{"formula": "CsBaBiUO7", "sg": "Imma", "xc": "HSE06 hybrid DFT", "computed band gap Eg [eV]": 2.60}
{"formula": "ZrScN2", "sg": "P-3m1, #164", "xc": "linear response in r²SCAN", "dimensionless e-ph coupling constant": 0.63}
{"formula": "Nd2Sn2O7", "sg": "Fd-3m", "xc": "HSE06 hybrid DFT", "remark": "4f levels left out", "computed band gap Eg [eV]": 4.44, "lab value": "band gap = 3.5 eV (pyrochlore)"}
{"formula": "La2Se3O9", "sg": "Pnma, #62", "xc": "r2SCAN meta-GGA", "crystal density [g/cm³]": 5.07, "energy above the lowest-energy combination of other phases [meV/atom]": -66, "E_coh [eV atom⁻¹]": 4.97}
{"formula": "Y6MgNi2", "sg": "Immm", "xc": "r2SCAN meta-GGA", "intraband plasma energy at the r2SCAN level [eV]": 1.63, "electrical resistivity of a square nanowire 8 nm wide at 300 K (r2SCAN) [μΩ·cm]": 311.9, "phonon contribution to the resistivity at 77 K (Ziman formula, r2SCAN meta-GGA) [μΩ·cm]": 66.19, "Drude relaxation time at 300 K (r2SCAN) [fs]": 5.7, "phonon-limited TCR at 300 K [% per K]": 0.345, "resistivity anisotropy ρ_max/ρ_min (r2SCAN)": 1.28}
{"formula": "K5Te", "sg": "Pmmn", "xc": "r2SCAN meta-GGA", "transparency bandwidth above the lowest plasmon energy [eV]": 1.65, "energy width of the hyperbolic regime [eV]": 0.00, "CIELAB chroma": 27, "L* value": 40, "CIELAB a*": 25, "colour coordinate b*": 11}
{"formula": "DyYbMg4Cd2", "sg": "P-4m2", "xc": "PBEsol, Reuss's bound at 300 K", "bulk modulus in the Reuss approximation at 300 K calculated with the PBEsol functional [GPa]": 43.4}
{"formula": "MgGaAlGeAs4", "sg": "I-4", "case": "(102) surface", "xc": "r2SCAN meta-GGA", "surface energy [J/m2]": 0.73}
{"formula": "TiNiLa2O6", "sg": "P2_1/c, #14", "xc": "r²SCAN+U", "total magnetic moment per atom [Bohr magnetons per atom]": 0.00}
{"formula": "Ir2MgS4", "sg": "Fd-3m, #227", "xc": "DD-r²SCANH with spin-orbit coupling", "difference between the lowest direct and fundamental band gaps (E_dir − Eg) in DD-r2SCANH [eV]": 0.02}
{"formula": "YSc2N", "sg": "P63/mmc", "xc": "r2SCAN meta-GGA", "compression modulus [GPa]": 77}
{"formula": "In5CdO8", "sg": "F-43m, #216", "xc": "r²SCAN+rVV10", "average volume per atom [A^3/atom]": 13.9}